crystal; system; functional; bond-breaking Nb···F distance [Å]; Mayer bond order of the scissile niobium–fluorine bond; bond-breaking H···O distance [Å]; Mayer bond order of the scissile hydrogen–oxygen bond; interatomic distance R(Nb-O) of the incipient bond [Å]; MBO(Nb···O) for the bond being formed
transition state for the protolysis reaction NbF5 + CH3C(O)OH → Nb(CH3C(O)O)F4 + HF in the gas phase; singlet PES; ωB97X-D3(BJ); 2.32; 0.30; 1.53; 0.11; 2.11; 0.87